First-principles data

O8 Si3 Sn1 (space group C2) by PBEsol => formation energy -2.47 eV/atom